## α-aluminum(III) oxide [R-3c, no. 167], complex of a Ga-on-Al substitution and a Zn-on-Al substitution, charge +1, spin 1, about C1 symmetry, nucleus: O with 3 Al at 1.89 to 1.96 Å and 1 Zn at 2.07 Å, 2.63 Å from the atom with the most spin
DD-PBE0 on HSE06 geometries results
remark: HSE06, which gave the structure, may spread the hole too far
isotropic part of the ¹⁷O hyperfine tensor: -18.8 MHz
anisotropic ¹⁷O hyperfine coupling constant b (A∥ = a + 2b): -25.8 MHz
¹⁷O quadrupole coupling constant: -5.71 MHz
net unpaired spin inside the atomic Voronoi polyhedron: 0.318 electrons

## m-hafnium(IV) oxide, complex of a Sc-on-Hf substitution and the O vacancy, charge +2, spin 1/2, on the O site with 3 Hf at a mean 2.08 Å, about C1 symmetry, nucleus: O with 1 Sc at 2.17 Å and 2 Hf at 2.19 to 2.31 Å, with the most spin
PBEsol on HSE06 geometries results
isotropic part of the ¹⁷O hyperfine tensor: -20.2 MHz
anisotropic ¹⁷O hyperfine coupling constant b (A∥ = a + 2b): -78.3 MHz
¹⁷O quadrupole coupling constant: -7.97 MHz
net unpaired spin inside the atomic Voronoi polyhedron: 0.525 electrons